{"formula": "ZnSc15N16", "sg": "Im-3m", "case": "element: Sc", "xc": "r²SCAN", "mean screening shift of Sc 2p3/2 [eV]": 1.46}